DFT results

tetragonal intermetallic Sr₂Au₇Ga [P4̄m2] was studied in DFT (r2SCAN), where its density of states at the Fermi level equals 0.38 per eV per atom.

Within r²SCAN+rVV10, C8H10Cl2N6Zn [C2/c] is found to have a H 1s orbital occupancy per atom of 0.6, a hydrogen 1s band centre (filled states only, valence band top at zero) of -6.87 eV, a Cl 3p orbital occupancy per atom of 5.7 and a chlorine 3p band centre (filled states only, valence band top at zero) of -2.14 eV.

Within DFT (r2SCAN), Fe4NiRh5 [P4/mmm] is found to have a Fe 3d contribution to N(EF) in states per eV per Fe atom of 0.55, a Ni 3d contribution to N(EF) in states per eV per Ni atom of 0.92 and a Rh 4d contribution to N(EF) in states per eV per Rh atom of 0.24.

rhombohedral intermetallic YMg₂Au₂Zn₂ [R3̄m] was studied in DFT (r2SCAN), where its atomic volume equals 20 Å^3/atom.